DFT results

Crystal	System	Theory	Remark	Electronic energy of TS3 (Si-O bond cleavage) relative to the separated reactants [kJ/mol]	Eel(product complex) − Eel(separated reactants) [kJ/mol]
splitting of the silicon–oxygen bond in Si(OH)2F-OH by the joint action of H3PO4 and the H3O⁺ cation in water	microsolvated by 3 additional H2O, c(preassociated etchant) = 1 mol/L, associative path	ωB97M-V/SMD//B3LYP-D4	this method missed its lab check	-22.7	-50.9